GaN (gallium nitride), point defect W_Ga, q = +1, 2 unpaired spins by DFT-PBEsol (remark: from a small supercell, whose images affect the defect strongly) -> on-site force constant of W (softest direction) 19.8 eV/Å², on-site force constant of W (intermediate direction) 26.5 eV/Å², on-site force constant of W (stiffest direction) 26.5 eV/Å²